PBEsol predicts that half-Heusler TiIrAs [F-43m, cubic] (remark: without LO-TO splitting) has a top zone-centre optical mode of 256 cm^-1.

PBEsol predicts that Sc4CNO2 [I4/mmm, tetragonal] (remark: without LO-TO splitting) has a top zone-centre optical mode of 562 cm^-1.

MEAM (force field) predicts that VPd [P4/nmm, tetragonal] (remark: doubtful: it relaxed to a cell whose proportions differ from the given one's by over 8%; without LO-TO splitting) has a top zone-centre optical mode of 251 cm^-1.

PET-OMat-S (machine-learned potential) predicts that ScAuIn [P-62m, hexagonal] (remark: without LO-TO splitting) has a top zone-centre optical mode of 200 cm^-1.

PBEsol gives Ta2MoFe [Fm-3m] (remark: without LO-TO splitting) a top zone-centre optical mode of 263 cm^-1.

PBEsol gives CaScHf2N4 [Imma] (remark: without LO-TO splitting) a top zone-centre optical mode of 649 cm^-1.

PBEsol predicts that Ca6AuAg [I4/mmm, tetragonal] (remark: without LO-TO splitting) has a top zone-centre optical mode of 185 cm^-1.

PBEsol predicts that Mg3Pd2Ag3 [P-62m, hexagonal] (remark: without LO-TO splitting) has a top zone-centre optical mode of 299 cm^-1.

MACE-MPA-0 (machine-learned potential) predicts that HfZrAs2S2 [Imm2, orthorhombic] (remark: without LO-TO splitting) has a top zone-centre optical mode of 305 cm^-1.

SevenNet-0+D3(BJ) (machine-learned potential) predicts that Ba2CdZnO2S2 [P3m1, trigonal] (remark: without LO-TO splitting) has a top zone-centre optical mode of 533 cm^-1.

PBEsol predicts that TiNbMo4 [Cmmm, orthorhombic] (remark: without LO-TO splitting) has a top zone-centre optical mode of 271 cm^-1.

PET-OMat-S (machine-learned potential) predicts that Y8InSe4 [I4/m, tetragonal] (remark: without LO-TO splitting) has a top zone-centre optical mode of 226 cm^-1.

PBEsol predicts that Sc3MnAl3Si2 [P-62m, hexagonal] (remark: not the ground state; without LO-TO splitting) has a top zone-centre optical mode of 370 cm^-1.

PBEsol gives In4AlP2Sb3 [Cm, monoclinic] (remark: without LO-TO splitting) a top zone-centre optical mode of 335 cm^-1.

PBEsol predicts that Zr6C3N2 [C2/m, monoclinic] (remark: without LO-TO splitting) has a top zone-centre optical mode of 644 cm^-1.

rVV10 gives FeNiTe [P-3m1] (remark: without LO-TO splitting) a top zone-centre optical mode of 251 cm^-1.

PBEsol gives CaNiAgGe [P4/nmm] (remark: without LO-TO splitting) a top zone-centre optical mode of 263 cm^-1.

SevenNet-0 (machine-learned potential) predicts that CaY4Rh5 [P4/mmm, tetragonal] (remark: without LO-TO splitting) has a top zone-centre optical mode of 221 cm^-1.

PBEsol gives TiNi3Zn2 [P4/mmm, tetragonal] (remark: without LO-TO splitting) a top zone-centre optical mode of 262 cm^-1.

PBEsol predicts that Fe4Co3Pd [I4_1/amd, tetragonal] (remark: without LO-TO splitting) has a top zone-centre optical mode of 291 cm^-1.

EAM (force field) gives PtAg3 [C2/m, monoclinic] (remark: without LO-TO splitting) a top zone-centre optical mode of 195 cm^-1.

SevenNet-0+D3(BJ) (machine-learned potential) predicts that Cs2AsF5 [I4mm, tetragonal] (remark: without LO-TO splitting) has a top zone-centre optical mode of 557 cm^-1.

PET-MAD-S 1.6 (machine-learned potential) predicts that Th2Pd2In [P4/mbm, tetragonal] (remark: without LO-TO splitting) has a top zone-centre optical mode of 154 cm^-1.

EAM (force field) gives Pd7Au5 [C2/m, monoclinic] (remark: without LO-TO splitting) a top zone-centre optical mode of 174 cm^-1.

SevenNet-l3i5 (machine-learned potential) gives CrRh5 [Cmmm, orthorhombic] (remark: without LO-TO splitting) a top zone-centre optical mode of 226 cm^-1.

r2SCAN gives YS2 [P2_1/c, monoclinic] (remark: without LO-TO splitting) a top zone-centre optical mode of 403 cm^-1.

PET-OMat-S+D3(BJ) (machine-learned potential) predicts that ScSbSe2Te [Cm, monoclinic] (remark: without LO-TO splitting) has a top zone-centre optical mode of 253 cm^-1.

PBEsol predicts that Fe2Ir [Cmcm, orthorhombic] (remark: not the ground state; doubtful; without LO-TO splitting) has a top zone-centre optical mode of 298 cm^-1.

PET-MAD-S 1.6 (machine-learned potential) predicts that Cs2SnCl4Br2 [I4/mmm, tetragonal] (remark: without LO-TO splitting) has a top zone-centre optical mode of 283 cm^-1.

PBEsol gives ScHf4Zn5 [P4/mmm, tetragonal] (remark: without LO-TO splitting) a top zone-centre optical mode of 220 cm^-1.

MACE-MPA-0 (machine-learned potential) predicts that ZrInSn [Cmcm] (remark: without LO-TO splitting) has a top zone-centre optical mode of 199 cm^-1.

PBEsol gives MgZr3N4 [I4/mmm, tetragonal] (remark: without LO-TO splitting) a top zone-centre optical mode of 550 cm^-1.